First-principles data

Formula, System, Theory, Mean La-C bond length [Å], Shortest intermolecular C-H contact [Å], Shortest intermolecular H-H contact [Å], Shortest intermolecular C-C contact [Å]
solid La(C12H19)3 (C12H19 has SMILES Cc1c(C)c(C)[c-](C(C)C)c1C), "C2/c phase, molecular solid, 4 formula units in each primitive cell", rev-vdW-DF2, 2.916, 2.51, 2.20, 3.36